1. TaNbS4 [R3m], 1 + 1 superlattice: r2SCAN+D3(BJ) density 5.787 g/cm³, mean distance to the nearest neighbour 2.468 Å, lattice constant a 3.343 Å, lattice constant c 35.77 Å, mean distance from Ta to its 6 nearest neighbours 2.470 Å, mean distance from Nb to its 6 nearest neighbours 2.466 Å
2. LaCoGe2Si [I4mm]: PBEsol density of states within about 0.4 eV of the Fermi level 0.376 states/eV per atom, highest zone-centre vibration of the computed cell 372.9 cm⁻¹